{"compound": "Ba3Mn2O7", "space_group": "Imm2, no. 44", "method": "HSE06 hybrid DFT", "net magnetic moment μ [μ_B/atom]": 0.50}
{"compound": "Fe6CoNi5", "space_group": "P2/m, no. 10", "system": "under 9 GPa pressure", "method": "DFT-LDA", "net magnetic moment μ [μ_B/atom]": 1.54}
{"compound": "Fe4Co6Pd5Pt", "space_group": "P-1, no. 2", "method": "BEEF-vdW", "net magnetic moment μ [μ_B/atom]": 1.47}
{"compound": "MnAu2In", "space_group": "Pmmm, no. 47", "method": "HSE03", "net magnetic moment μ [μ_B/atom]": 0.00}
{"compound": "MnSe", "space_group": "P-3m1", "method": "rev-vdW-DF2", "net magnetic moment μ [μ_B/atom]": 0.00}
{"compound": "BaIrAlO6", "space_group": "P-31m, no. 162", "method": "vdW-DF", "net magnetic moment μ [μ_B/atom]": 0.00}
{"compound": "RaMoF6", "space_group": "R-3m, no. 166", "method": "mBEEF", "net magnetic moment μ [μ_B/atom]": 0.25}
{"compound": "Eu2STe", "space_group": "P4/mmm, no. 123", "system": "+2% axial strain in the [100] direction", "method": "r2SCAN meta-GGA", "net magnetic moment μ [μ_B/atom]": 3.50}
{"compound": "C20H14MnO10", "space_group": "P-1, no. 2", "method": "r2SCAN meta-GGA", "net magnetic moment μ [μ_B/atom]": 0.11}
{"compound": "Co13Sn3", "space_group": "Pm-3m, no. 221", "method": "r2SCAN meta-GGA", "net magnetic moment μ [μ_B/atom]": 1.36}
{"compound": "Co6PtGe4", "space_group": "P3m1", "system": "-3% biaxial strain in the (0001) plane", "method": "TASK", "net magnetic moment μ [μ_B/atom]": 0.58}
{"compound": "CsRb2MnO4", "space_group": "I-42m, no. 121", "system": "under 1.5 GPa pressure", "method": "DFT-LDA", "net magnetic moment μ [μ_B/atom]": 0.25}
{"compound": "Fe2Pt3Pd7", "space_group": "C2/m", "system": "+1.8% shear strain between [010] and [100]", "method": "HSE12s", "net magnetic moment μ [μ_B/atom]": 0.94}
{"compound": "Fe3Ni", "space_group": "P63/mmc, no. 194", "system": "under 8 GPa pressure", "method": "TASK", "net magnetic moment μ [μ_B/atom]": 2.21}
{"compound": "Ni4AuIn", "space_group": "C2/m, no. 12", "system": "lattice fixed to that of Pd4AuIn", "method": "r2SCAN meta-GGA", "net magnetic moment μ [μ_B/atom]": 0.37}
{"compound": "MnPdNi", "space_group": "C2/m", "system": "at 2.5 GPa", "method": "DFT (PBEsol)", "net magnetic moment μ [μ_B/atom]": 1.47}